Computed values

crystal  system  method  remark  result
reaction Ir(EtCp)(chd)* → Ir(cyclo[CH2CHCHCHCHCH])(EtCp)* + H* on Ir(100)  chd: 1,3-cyclohexadiene  harmonic transition-state theory on RPBE//rev-vdW-DF2  an adsorbed state has a lower form, perhaps behind a barrier  log10 of the forward rate coefficient in s⁻¹ at 200 °C 6.3; log10 of the forward rate coefficient in s⁻¹ at 300 °C 7.4; log10 of the forward rate coefficient in s⁻¹ at 400 °C 8.2
dissociation of H$_2$O* into OH* and H* on the Si-terminated NiSi$_2$(111) surface precovered with 15.6 Si atoms/nm²  lateral cell area: 1.15 nm²  harmonic transition-state theory on RPBE//rev-vdW-DF2  the surface itself rearranges  log10 of the forward rate coefficient in s⁻¹ at 200 °C 5.5; log10 of the forward rate coefficient in s⁻¹ at 300 °C 6.4; log10 of the forward rate coefficient in s⁻¹ at 400 °C 7.0; log10 of the probability of reaction per surface impingement from the gas at 300 °C -8.4
cyclo[C(CH$_2$CH$_3$)CH(O)CHCHCH]* + O* → cyclo[C(CHCH$_3$)CH(O)CHCHCH]* + OH* on Rh(100)  -  harmonic transition-state theory on rev-vdW-DF2  this method missed its lab check on barriers  lg(k$_f$/s⁻¹) at 200 °C, site-normalised, unit coverages 3.8; lg(k$_f$/s⁻¹) at 300 °C, site-normalised, unit coverages 5.3; lg(k$_f$/s⁻¹) at 400 °C, site-normalised, unit coverages 6.4; log10(k$_{rev}$/s⁻¹) at 300 °C, per site at unit coverages 3.9
chd* → cyclo[CH$_2$CHCHCHCHCH]* + H* on Ru(0001) with 2.0 CH$_2$CHCHCH$_2$ nm⁻² preadsorbed  1.02 nm² cell, chd: 1,3-cyclohexadiene  harmonic transition-state theory on rev-vdW-DF2  this method missed its lab check on clean surfaces' barriers; the barrier may be too high, as the path starts above the reactants' lowest state; may be too fast, as any rise to the separated fragments isn't counted  log10 of the forward rate coefficient in s⁻¹ at 200 °C 10.2; log10 of the forward rate coefficient in s⁻¹ at 300 °C 10.7; log10 of the forward rate coefficient in s⁻¹ at 400 °C 11.1
reaction Al(CH3CH(CH2)CH3)3* → Al(CH3CH(CH2)CH3)2* + CH3CH(CH2)CH3* on Al-terminated θ-CuAl2(001) precovered with 1.6 Me-amd per nm²  1.83 nm² cell, Me-amd: N,N'-dimethylacetamidinate  harmonic transition-state theory on RPBE//rev-vdW-DF2  may be too fast, as any rise to the separated fragments isn't counted; the reactant is unbound in this method, so this means little  log10 of the forward rate coefficient in s⁻¹ at 200 °C 8.2; log10 of the forward rate coefficient in s⁻¹ at 300 °C 8.9; log10 of the forward rate coefficient in s⁻¹ at 400 °C 9.4
reaction AlH2(iPr-amd)* → AlH(iPr-amd)* + H* on Al-terminated NiAl(100)  iPr-amd: N,N'-diisopropylacetamidinate  harmonic transition-state theory on rev-vdW-DF2  this method missed its lab check on barriers; the barrier may be far too high, as the path may not begin at the reactant's lowest pose  log10 of the forward rate coefficient in s⁻¹ at 200 °C 7.7; log10 of the forward rate coefficient in s⁻¹ at 300 °C 8.7; log10 of the forward rate coefficient in s⁻¹ at 400 °C 9.4; log10(k$_{rev}$/s⁻¹) at 300 °C, per site at unit coverages 7.0; log10 of the probability of reaction per surface impingement from the gas at 300 °C 0.0
the reaction Ti(CH3NCH2)(N(CH3)2)2(Cp)* → Ti(N(CH3)2)2(Cp)* + CH3NCH2* on Si/Ti-terminated C54-TiSi2(131) (axes a < b < c)  -  harmonic transition-state theory on rev-vdW-DF2  this method missed its lab check on barriers; a bond is so stretched that an adsorbate may be little more than its pieces; the barrier may be too low, as DFT didn't follow the whole path; an earlier saddle may be higher  log10 of the forward rate coefficient in s⁻¹ at 200 °C 9.2; log10 of the forward rate coefficient in s⁻¹ at 300 °C 9.7; log10 of the forward rate coefficient in s⁻¹ at 400 °C 10.1
reaction Mo(C6H6)2* + O* → Mo(cyclo[CCHCHCHCHCH])(C6H6)* + OH* on Mo(321)  -  harmonic transition-state theory on RPBE//rev-vdW-DF2  an adsorbate's ring lies on the surface, and has nearly left its metal; the barrier may be far too high, as the path may not begin at the reactant's lowest pose  lg(k$_f$/s⁻¹) at 200 °C, site-normalised, unit coverages -7.3; lg(k$_f$/s⁻¹) at 300 °C, site-normalised, unit coverages -3.9; lg(k$_f$/s⁻¹) at 400 °C, site-normalised, unit coverages -1.5; log10(k$_{rev}$/s⁻¹) at 300 °C, per site at unit coverages -4.7
dissociation of adsorbed Si$_3$H$_8$ into adsorbed SiH$_3$SiH$_2$ and SiH$_3$ on the Ni/Si-terminated NiSi(111) surface bearing 2.6 PF$_3$ per nm²  lateral cell area: 1.16 nm²  harmonic transition-state theory on r2SCAN+rVV10//rev-vdW-DF2  the same calculation in rev-vdW-DF2 missed its lab check on clean surfaces' barriers; an adsorbed state may be short-lived; the layer rearranges into a higher form than its reference, and a lower one may exist; a lower path, on which other bonds change too, may exist  log10 of the forward rate coefficient in s⁻¹ at 200 °C 1.9; log10 of the forward rate coefficient in s⁻¹ at 300 °C 3.5; log10 of the forward rate coefficient in s⁻¹ at 400 °C 4.7
C$_2$H$_2$* → 2 CH* on Al-terminated Ni$_2$Al$_3$(10$\bar{1}$1)  -  harmonic transition-state theory on rev-vdW-DF2  this method missed its lab check on barriers  log10 of the forward rate coefficient in s⁻¹ at 200 °C -6.5; log10 of the forward rate coefficient in s⁻¹ at 300 °C -3.0; log10 of the forward rate coefficient in s⁻¹ at 400 °C -0.5; log10(k$_{rev}$/s⁻¹) at 300 °C, per site at unit coverages -16.0; log10 of the probability of reaction per surface impingement from the gas at 300 °C 0.0